Calculated properties

DFT (PBEsol) run on CuInAl [Fmmm], (1 1 0) facet, thickness t = 8.8 Å finished: calculated energy gap = 0.00 eV
PBE+D3 run on beta-Ge3N4 [P63/m], (0001) facet, thickness t = 7.8 Å finished: electron affinity χ = 5.17 eV
DFT (PBE) run on Li2CoTiO4 [C2/m], Ni dopant on a Li site (Ni_Li), Ni doping level: 12.5% finished: cell spin magnetic moment = 13 Bohr magnetons, largest local spin magnetic moment μ_spin = 2.383 Bohr magnetons
DFT (PBE) run on TiWN2 [P-6m2], (11-20) facet, thickness t = 8.5 Å finished: calculated energy gap = 0.00 eV
DFT (PBEsol) run on TiAu4 [I4/m], (0 0 1) facet, thickness t = 7.9 Å finished: average nearest-neighbor distance = 2.728 Å, film thickness t from the outermost nuclear positions = 5.941 Å, smallest interatomic separation = 2.688 Å
DFT (PBEsol) run on Zn4S3O [P3m1] (remark: doubtful: the cell and its end members may not have kept one structure) finished: ΔE_mix vs. P63mc ZnO and P63mc ZnS = 90.56 meV/atom
rSCAN run on antifluorite Na2Te, (1 1 1) facet, thickness t = 8.4 Å finished: ionization potential = 4.39 eV
DFT (PBE) run on MnCo2Pd [P4mm] finished: total magnetic moment per atom = 1.85 μB per atom
HSE06@PBE run on 3C-SiC [F-43m], (1 1 0) facet, 6.2 Å film with H-terminated surfaces finished: calculated min. direct gap = 3.438 eV [experiment: bulk SiC (cubic, F-43m): smallest direct gap 6.0 eV (300 K)]
DFT (PBEsol) run on SrZrO2 [R3m] finished: enthalpy of formation = -2.50 eV/atom
DFT (PBEsol) run on Sc3In2N5 [C2/m], Ti dopant on a Sc site (Ti_Sc) (site 1 of 2), substitution level 1/9 (remark: doubtful) finished: cell spin magnetic moment = 0.331 Bohr magnetons, largest local spin magnetic moment μ_spin = 0.131 Bohr magnetons
DFT (PBE) run on Mg2CdO3 [I4/mmm], (1 1 0) facet, thickness t = 6.7 Å finished: ionization potential = 4.56 eV